Calculated properties

r2SCAN gives rhombohedral LiMgHf2Ir2AlSn [R3m, #160] an E_f of -0.77 eV per atom.
r2SCAN gives a dilute Li solute in CoNb2N3 [P-62m] an E_sol(Li_Co) of -0.99 eV, a solution energy of Li on the Co site at saturation of 1.17 eV and a relaxation volume of Li on the Co site of 0.2 Å3.
r2SCAN predicts that V3Mn3Fe4Si2C2 [F-43m] has a theoretical band-gap energy of 0.00 eV.
r2SCAN gives the (21-30) surface of LaCoNiIr3 [P-6m2] a specific surface energy of 2.19 J/m².
r²SCAN+rVV10 predicts that orthorhombic La2Sn2O5 [Cmme, #67] has an E_f of -2.63 eV per atom.
r2SCAN predicts that LiGd4H3Cl8 [Pm] has a mean atomic volume of 20.8 Å³/atom.
r2SCAN gives orthorhombic BaSiN2 [Cmce, #64] a ρ of 5.27 g cm⁻³, a decomposition energy ΔE_d (compound minus competing phases) of -133 meV/atom and an energy of cohesion of 5.44 eV per atom.
r2SCAN gives a (102)-oriented tetragonal MoNi surface [P4/nmm, #129] (no spin) a work function φ of 4.88 eV.